Computed values

At the GGA-PBE level, Ni$_3$FePd$_5$Co$_3$ [No. 157] shows a density of states within about 0.4 eV of the Fermi level of 1.141 states/eV per atom, a spin polarisation near the Fermi level of -67.09 %, a largest spin moment on one atom of 2.918 μB and an energy of mixing from NiFe2Co and NiPd2Co in the P-6m2 structure of -28.74 meV/atom.

According to r²SCAN+rVV10, a neutral missing Ti atom in Ti$_2$AlN [No. 63] ((10$\bar{1}$0) biaxial strain ε = -0.5% (indexed on the ordered crystal's axes), 32 atoms per cell) has a density of states within about 0.4 eV of the Fermi level of 0.400 states/eV per atom.

According to GGA-PBEsol, a neutral Th vacancy in ThSi [P63/mmc] (32-atom cell) has a density of states within about 0.4 eV of the Fermi level of 0.914 states/eV per atom.

At the LAK level, Bi substituting for Sn in SnCSi6 [R3m] (1 in 4) shows a density of states within about 0.4 eV of the Fermi level of 0.118 states/eV per atom.

According to LDA, a neutral missing Si atom in Y$_2$Ti$_2$GeSi [No. 99] (24-atom supercell) has a density of states within about 0.4 eV of the Fermi level of 1.104 states/eV per atom.

According to GGA-PBEsol, a substitutional In impurity at the Nb site in NbZrO$_4$ [No. 115] (biaxial ε$_∥$ = -2.4% on (001), doping level 1/4) (remark: doubtful) has a density of states within about 0.4 eV of the Fermi level of 0.287 states/eV per atom.

According to GGA-PBE, a substitutional Ge impurity at the As site in famatinite-type Cu$_3$AsSe$_4$ (1-in-4 replacement) has a density of states within about 0.4 eV of the Fermi level of 0.371 states/eV per atom.

According to GGA-PBE, a neutral missing Al atom in SrAl$_2$Si$_2$ [No. 164] (30-atom supercell) has a density of states within about 0.4 eV of the Fermi level of 0.285 states/eV per atom.

According to r²SCAN, Al substituting for Ge (site 1 of 2) in Ge2SbAuTe5 [P3m1] (1 in 8) has a density of states within about 0.4 eV of the Fermi level of 0.476 states/eV per atom.

At the r²SCAN level, Zr substituting for Ti (next to 4 Mo, 6 Si and 2 Ti) in Ti2WMoSi4 [Pmm2] (1 in 8) shows a density of states within about 0.4 eV of the Fermi level of 0.404 states/eV per atom.

According to r²SCAN, a substitutional Co impurity at the Ni site in MnFeNi [No. 156] (x_Co = 11.1%) has a density of states within about 0.4 eV of the Fermi level of 0.660 states/eV per atom, a spin polarisation near the Fermi level of -48.58 %, a net spin moment of the cell of 65.12 μB and a largest spin moment on one atom of 3.501 μB.

According to PBE+D3(BJ), a substitutional F impurity at the O site (site 3 of 4) in a sheet of copper gallium oxide (CuGaO$_2$) (x_F = 6.25%) has a density of states within about 0.4 eV of the Fermi level of 0.242 states/eV per atom.

At the r²SCAN level, Bi substituting for Ru in RuIrO4 [P-421m] (1 in 4) shows a density of states within about 0.4 eV of the Fermi level of 0.503 states/eV per atom.

According to GGA-PBEsol, a neutral Mn-on-Be antisite in Be2MnCo [Fm-3m] (32-atom cell) (remark: doubtful) has a density of states within about 0.4 eV of the Fermi level of 0.533 states/eV per atom, a spin polarisation near the Fermi level of -35.62 %, a net spin moment of the cell of 20.45 μB and a largest spin moment on one atom of 2.633 μB.

According to GGA-PBE, a substitutional C impurity at the N site (next to 6 Zr) in Hf$_3$Zr$_4$N$_7$ [No. 2] (1-in-14 replacement) has a density of states within about 0.4 eV of the Fermi level of 0.315 states/eV per atom.

At the r²SCAN level, I substituting for Te in NiAs-type CrTe [P63/mmc] (16.7% I) shows a density of states within about 0.4 eV of the Fermi level of 0.437 states/eV per atom, a spin polarisation near the Fermi level of 66.19 %, a net spin moment of the cell of 24.62 μB and a largest spin moment on one atom of 3.592 μB.

At the GGA-PBEsol level, a substitutional Zn impurity at the Co site in CoCuSn$_2$ [No. 164] (x_Zn = 11.1%) shows a density of states within about 0.4 eV of the Fermi level of 0.618 states/eV per atom.

At the GGA-PBE level, a substitutional Cl impurity at the O site (site 2 of 4) in BaSrRu$_2$O$_6$ [No. 38] (1-in-18 replacement) shows a density of states within about 0.4 eV of the Fermi level of 0.569 states/eV per atom, a spin polarisation near the Fermi level of -7.10 % and a largest spin moment on one atom of 0.598 μB.

At the GGA-PBE level, a neutral missing N atom (next to 6 Ta) in TaNbN$_2$ [No. 187] (32-atom supercell) shows a density of states within about 0.4 eV of the Fermi level of 0.203 states/eV per atom.

According to r²SCAN, the (100) face of B-phase vanadium dioxide (slab thickness = 11.5 Å) has a density of states within about 0.4 eV of the Fermi level of 0.299 states/eV per atom, a spin polarisation near the Fermi level of 98.24 % and a largest spin moment on one atom of 1.149 μB.

According to GGA-PBE, a neutral missing Hf atom (site 1 of 2) in Hf$_2$TiN$_3$ [No. 164] (48-atom supercell) has a density of states within about 0.4 eV of the Fermi level of 0.323 states/eV per atom.

According to LDA, a neutral Ti vacancy (site 1 of 2) in NbTi3O8 [Cmmm] (24-atom cell) has a density of states within about 0.4 eV of the Fermi level of 0.477 states/eV per atom.

According to GGA-PBEsol, Sc$_6$MgCdC$_2$ [No. 225] (remark: doubtful) has a density of states within about 0.4 eV of the Fermi level of 0.964 states/eV per atom.

At the GGA-PBE level, a substitutional Ge impurity at the P site in BaAl$_2$P$_2$ [No. 194] (1-in-12 replacement) shows a density of states within about 0.4 eV of the Fermi level of 0.154 states/eV per atom.